a-InGaZnO4 (low density, 4.75 g/cc), O atom (neighbours Ga at 1.92 Å (which has 3 O), Zn at 2.09 Å (4 O), In at 2.22 Å (4 O), In at 2.25 Å (5 O); 2.49 Å from the defect) at an O vacancy holding one H (charge +1; as H on metal; the missing O was bonded to 2 In and 1 Ga; nearest metals Ga at 1.7 Å, In at 2.0 Å, In at 2.4 Å, Ga at 3.3 Å and Zn at 3.8 Å)
functional: HSE06 on r2SCAN geometries
remark: such values missed their lab check; a learned potential made the glass
¹⁷O C_Q: 3.47 MHz
electric-field-gradient (EFG) asymmetry η: 0.57

NO/amorphous SiO2 adsorption system, dried surface with strained, exposed silicon and 1.4 free OH per nm², molecular adsorbate, areal density 0.69 nm⁻²
functional: HSE06-D3//r2SCAN+rVV10
remark: the same calculation in r2SCAN+rVV10 missed its lab check; one small patch, and a learned potential made the glass; the surface is metastable, as it has a lower form
ΔE_ads (negative means binding): -0.22 eV